DFT results

MgBi4O8 (P-1), -1% biaxial strain in the (001) plane / evGW0@r2SCAN / calculated minimum vertical band gap 2.422 eV